DFT results

a single W adatom on W(110) with Ir in a quarter of its top layer was studied in r2SCAN+rVV10 (remark: the added element's arrangement is assumed), where its energy change for site exchange with a surface atom equals -1.067 eV. a Co adatom on Nb(100) was studied in r2SCAN+rVV10, where its energy change for site exchange with a surface atom equals 0.741 eV.